First-principles data

We ran GGA-PBEsol on Sc3Pb (space group I4/mmm, #139) and found that its formation energy per atom is -0.34 eV per atom. When Zr5AlSn3 (space group P6_3/mcm, #193) is calculated with DFT-LDA, the formation energy per atom is -0.68 eV per atom. When HfTi2Nb3C3N3 (space group Cm, #8) is calculated with PW91 (remark: doubtful: it includes the strain energy of another functional's geometry), the formation energy per atom is -1.16 eV per atom. We ran optB88-vdW on Cd6S4TeSe (space group Cm, #8) and found that its formation energy per atom is -0.61 eV per atom.